Computed values

compound & symmetry & case & method & remark & result \\
\hline
tetragonal Ni7InAs2(118) surface & I4/mmm, #139 & non-spin-polarized & r²SCAN+rVV10 & - & γ_surf 1.62 J m⁻² \\
hexagonal BiTeCl & P63mc, #186 & - & Boltzmann equation in r²SCAN+rVV10 & - & off-diagonal fraction κ_OD/κ_L at 300 K (BTE, r2SCAN) 2.46 %; κ_L,max/κ_L,min at 300 K (r2SCAN, BTE) 4.20; κ_lat along the lowest-conductivity axis (T = 300 K, BTE, r²SCAN) 0.79 W/(m K); mean relative phonon linewidth at 300 K (BTE, r2SCAN) 2.56 %; directionally averaged lattice thermal conductivity κ_L at 300 K from the r2SCAN phonon BTE 2.48 W/(m K); direction-averaged lattice thermal conductivity κ_L for 20 nm grains at 300 K from dispersion-corrected r2SCAN 1.09 W/(m K) \\
Ti5MnSb2 & I4/mcm & - & r²SCAN, for the best-conducting or the mean polarisation & above a zero of ε1 at 1.04 eV that is too damped to count & energy of the lowest-lying plasmon mode for the most conducting or the mean polarization 17.89 eV \\
CdAlSbSe & Pmn21 & temperature: 600, bands: hse06, carriers: holes, doping: 19 & strained cells' stresses (r²SCAN+rVV10) & - & longitudinal modulus used as AMSET input 83 GPa \\
Nb2CuSi2 & C2/m & - & r²SCAN+rVV10 & - & total magnetic moment per atom 0.00 μB/atom \\
tetragonal Ce2ZnSb4 & P-4m2, #115 & - & r2SCAN & - & formation energy per atom -0.88 eV atom⁻¹ \\
tetragonal Zr4CuAl(310) surface & I422, #97 & - & r2SCAN & - & electron work function 3.85 eV \\
orthorhombic Hg2BeTe3 & Cmc21, #36 & - & G0W0@r²SCAN, before the exciton & - & calculated fundamental gap from G0W0 without electron–hole interaction 1.35 eV \\
hexagonal Zr2Co3Ga(10-12) surface & P63/mmc, #194 & - & r2SCAN & - & electron work function 3.46 eV \\
RhAg7 & Fm-3m & - & Meep, on r²SCAN & - & extinction ratio of the wire-grid polariser at a wavelength of 365 nm 17.0 dB; pass-axis transmittance of the wire grid at 365 nm 62 % \\
Sc2TeSe2 & Fddd & - & r²SCAN+rVV10 & - & incompressibility 51 GPa \\
tetragonal SmRuGe & P4/nmm, #129 & - & r2SCAN & - & formation energy per atom -0.75 eV atom⁻¹ \\